According to GGA-PBEsol, Fe2NiPt (Pmmm) (uniaxial strain ε = -1.2% along [010]) has a V/N of 12.1 A^3/atom.
At the EAM (force field) level, AuPb4 (Ccce) (initial space group Ccce) shows a V/N of 29.8 A^3/atom.